Calculated properties

At the r2SCAN molecular dynamics level, one impact of a neutral 15 eV Ar atom on O-covered W(110) (14.2 O nm⁻², added to the bare surface) (at normal incidence, aiming point 0.1 Å from the highest-lying atom (O), impact line 0.11 Å from O 1.2 Å higher than the top and 1.60 Å from W at the top, slab temperature 0 K, at the maximum of the force on the projectile) (remark: one trajectory, not a mean) shows a net force on the projectile of 17.8 eV/Å, a projectile distance to the closest oxygen atom of 1.70 Å, an instantaneous penetration depth of the projectile from the topmost host atom (negative above it) of -2.48 Å and a projectile kinetic energy of 4.24 eV.